Calculated properties

* tetragonal BaSrCo4P8 (P4/mmm): PBEsol+DMFT largest long-lived d-shell local moment in the paramagnetic state 0.180 Bohr magnetons, largest instantaneous d-shell magnetic moment 1.356 Bohr magnetons, quasiparticle mass enhancement 1.275
* Ni4Zn3 (I4/mmm): PBEsol+DMFT largest long-lived d-shell local moment in the paramagnetic state 0.143 Bohr magnetons, largest instantaneous d-shell magnetic moment 0.972 Bohr magnetons, quasiparticle mass enhancement 1.653
* tetragonal V2Au3Zn (P4/mmm): PBEsol+DMFT largest long-lived d-shell local moment in the paramagnetic state 2.143 Bohr magnetons, largest instantaneous d-shell magnetic moment 2.731 Bohr magnetons
* Mo3VS8 (P-6m2), at 3 GPa: PBEsol+DMFT largest long-lived d-shell local moment in the paramagnetic state 0.446 Bohr magnetons, largest instantaneous d-shell magnetic moment 1.808 Bohr magnetons, quasiparticle mass enhancement 1.401